Compound & Space group & Theory & Remark & ω_max(Γ) [1/cm] \\
\hline
CsNa2LaCl6 & R3 & HISS & without LO-TO splitting & 250 \\